Computed values

Compound	Symmetry	System	Method	Remark	Result
YAu₂Al₄Si	No. 129	neutral antisite Al on the Au sublattice (AlAu) (8-fold site), 32-atom supercell, referenced to the pure elements	PET-OMat-S (machine-learned potential)	-	formation energy E_f 2.07 eV
Ba2ThS6	P42/nmc	(100) surface, 10.9 Å film	HISS	-	ionization potential 5.25 eV
PdNiAuIn₂(112̄0) surface	No. 156	8.7 Å slab	GGA-PBEsol	-	calculated energy gap 0.00 eV
Pd3Cu2	P4/mmm	(110) surface, 7.7 Å film	HSE06 hybrid DFT	doubtful: it includes the strain energy of another functional's geometry	surface energy σ 1.46 J m-2
Bi₃Sb₃S₂Te₇	No. 1	ultrathin sheet, thickness 1 layer	r2SCAN+D3(BJ)	doubtful	ionization potential 5.32 eV
ScNbSi	No. 129	neutral Sc vacancy defect (VSc), supercell of 24 atoms	r2SCAN meta-GGA	-	average outward relaxation of the first-neighbor shell around the defect 0.029 Å; maximum atomic displacement in the host lattice 0.040 Å
Sc₂Cu₂In(100) surface	No. 127	7.1 Å slab	SCAN+rVV10	-	workfunction 3.64 eV
AgCu3	-	(110) film, about 8 Å thick ({100} on the underlying cubic axes)	HSE06 hybrid DFT	-	calculated energy gap 0.00 eV
ScO₂(010) surface	No. 12	8.4 Å slab	MACE-MPA-0 (machine-learned potential)	-	surface energy σ 1.25 J m-2
V₂MoAl	No. 131	-	BEEF-vdW	-	N(E) within ~0.4 eV of EF 1.220 states/eV per atom
Ti₃TaGa₂N₂	No. 156	Cd atom occupying a Ga lattice site (CdGa) (next to 6 Ga and 6 Ti), on 1 of 8 sublattice sites	GGA-PBEsol	-	N(E) within ~0.4 eV of EF 0.459 states/eV per atom
MoB₃	No. 166	Ga atom occupying a B lattice site (GaB), on 1 of 24 sublattice sites	r2SCAN meta-GGA	-	unit cell dimension a 5.293 Å; c-axis lattice parameter 9.394 Å; average bond length at the dopant site (3 nearest neighbors) 1.990 Å; change in cell volume per atom 3.526 %
Ba₃SrPt₄Te₄	No. 12	-	r2SCAN meta-GGA	-	mean Ba–neighbor distance (12 nearest neighbors) 3.541 Å; mean Sr–neighbor distance (12 nearest neighbors) 3.485 Å
ordered MgSe₀.₅Te₀.₅(112̄0) surface	No. 166	8.0 Å slab	HSE06 hybrid DFT	-	conduction band minimum below the vacuum level 3.52 eV
FrMnBr3	P63/mmc	(10-10) surface, 6.6 Å film	r2SCAN meta-GGA	not the ground state	net spin moment 1.00 μ_B/atom
ZrPd₂Si₂(010) surface	No. 36	11.2 Å slab	PET-OMAD-S (machine-learned potential)	-	surface energy σ 1.93 J m-2